At the PBE0@PBE level, HfGeO₄ (Ima2) shows a calculated E_g of 6.5 eV. At the r2SCAN level, a (100)-oriented surface of Al₂SeS (Pmn2₁) (film 5.6 angstroms in thickness) shows a calculated E_g of 0.8 eV.